the reaction Ru(acac)2(CO)2* → Ru(CH3C(O)CHC(CH2)O)(acac)(CO)2* + H* on Ru(0001) precovered with 13.2 Al per nm² (1.59 nm² cell, acac: acetylacetonate) was studied in optB88-vdW//rev-vdW-DF2 (remark: the same calculation in rev-vdW-DF2 missed its lab check on clean surfaces' barriers; the surface itself rearranges; the search may have missed a lower arrangement of the layer; it binds differently on the clean surface), where its transition-state energy relative to that on the clean surface, both referenced to the gas phase equals 0.46 eV.

the reaction Mo(Cp)* → Mo* + (Cp)* on Mo(110) precovered with 10.7 O per nm² (simulation cell of 1.12 nm² in the surface plane) was studied in RPBE//rev-vdW-DF2 (remark: the layer has a lower arrangement that the search missed; the saddle has no imaginary mode on a rigid slab; the layer rearranges into a higher form than its reference, and a lower one may exist; DFT didn't follow the whole path; it binds differently on the clean surface), where its transition-state energy relative to that on the clean surface, both referenced to the gas phase equals 3.21 eV.

Within r2SCAN+rVV10//rev-vdW-DF2, Rh(CH$_{2}$CHCH$_{2}$)$_{3}$* + O* → Rh(CH$_{2}$CHCH$_{2}$)$_{2}$(CH$_{2}$CHCH)* + OH* on Rh(111) predosed to 5.1 O per nm² (simulation cell of 1.57 nm² in the surface plane) (remark: the same calculation in rev-vdW-DF2 missed its lab check on clean surfaces' barriers; the slab's lower magnetic state isn't used; the clean surface's cell may differ in width) is found to have a transition-state energy relative to that on the clean surface, both referenced to the gas phase of 0.40 eV.